DFT results

According to r2SCAN+U, Mo2FeTlO8 in Pnma has a net magnetic moment μ of 0.0 μ_B/atom.